Simulation summary

DFT (r2SCAN) gives the (0001) face of Zr$_2$Te (P6$_3$/mmc) a surface energy of 1.1 J/m².
DFT (r2SCAN) predicts that the (10-1) surface of Rb4ThO4 (C2/m) has a surface energy of 0.2 J/m².
DFT (PBEsol) predicts that the (10$\bar{1}$1) face of Ti$_3$Ir$_3$Al$_2$ (R3m) has a surface energy of 2.2 J/m².
r2SCAN+rVV10 predicts that the (20$\bar{3}$) face of Sn$_5$Te$_7$ (C2/m) has a surface energy of 0.3 J/m².
DFT (PBEsol) gives the (121) face of orthorhombic Mo$_2$NiB$_2$ (NM calculation) a surface energy of 3.4 J/m².
r2SCAN+rVV10 predicts that the (100) face of cubic perovskite BaMoO$_3$ has a surface energy of 1.5 J/m².
DFT (r2SCAN) predicts that the (10-10) surface of Ti6N (P-31m) has a surface energy of 2.0 J/m².
DFT (r2SCAN) gives the (211) face of La$_2$PdCu$_5$ (P2$_1$/m) (remark: perhaps lowered by a distortion) a surface energy of 1.1 J/m².